Calculated properties

We ran DFT (r2SCAN) on the PdBi (11-20) surface (P6_3/mmc, no. 194) and found that its vacuum work function is 4.38 eV.